First-principles data

dried amorphous SiO2 substrate with exposed, strained silicon sites and 1.4 × 10¹⁴ free OH groups per cm², F atom (bonded to Si of the surface) of reacted BF3 (split into BF2 (on O) and F (on Si)), surface concentration Γ = 0.69 nm⁻² | PBEsol ΔSCF on r²SCAN+rVV10 geometries (remark: not checked against measurements; one small patch, and a learned potential made the glass; the surface is metastable, as it has a lower form; other products may be lower) | core-level F 1s binding-energy shift (relative to F bonded to B in gaseous BF3): -2.09 eV